Computed values

Formula & Symmetry & Case & Theory & Remark & E_vac − E_CBM [eV] \\
\hline
(11-20)-oriented Zn2SrF6 surface & P-31m & 5.3 Å thick film & r2SCAN+D3(BJ)-ATM & - & 2.85 \\
WInO4 & P21/c & (001) surface, 10.6 Å film & DFT-r2SCAN & - & 4.65 \\
(010)-oriented AlInTe3 surface & P21/c & 16.2 Å thick film & DFT-PBEsol & - & 4.70 \\
(11-20)-oriented ordered K0.8Na0.2At surface & R-3m & 7.5 Å thick film & DFT-HSE06 & - & 2.15 \\
MgCd2ZnSe4 & P3m1 & (11-20) surface, 10.5 Å film & vdW-DF3-opt1 & - & 4.37 \\
Yb2Si2O7 & - & film with its surfaces parallel to the (110) planes, roughly 11 angstroms thick & rMS-RPBEl & 4f levels left out & 1.85 \\
(100)-oriented ordered GaP0.2Sb0.8 surface & Imm2 & 6.3 Å thick film & DFT-HSE06 & - & 4.49 \\
(100)-oriented CdBa2P2 surface & Cmc21 & 8.9 Å thick film & DFT-PBEsol & - & 2.70 \\
(110)-oriented Li2SiO3 surface & Cmc21 & 9.3 Å thick film & DFT-r2SCAN & - & 1.05 \\
(100)-oriented VTaO5 surface & P4/n & 13.6 Å thick film & MS1 & - & 5.49 \\
(110)-oriented AlInSc2N4 surface & P4mm & 11.1 Å thick film & DFT-PBEsol & - & 3.23 \\
(11-20)-oriented BiCdKCl6 surface & P312 & 6.9 Å thick film & DFT-r2SCAN & - & 3.55 \\
RbGdO2 & R-3m & (11-20) surface, 3.5 Å film & DFT-r2SCAN & - & 1.12 \\
Hf2TiS6 & P-31m & isolated sheet, 1L & DFT (LDA) & - & 5.72 \\
WMoS2Te2 & - & Se substituting for S (next to 1 Mo and 2 W) in a sheet, 1 in 12 & DFT-PBEsol & doubtful & 3.28 \\
(10-10)-oriented Al3As2Sb surface & P63mc & 7.1 Å thick film & HSE12s & - & 3.72 \\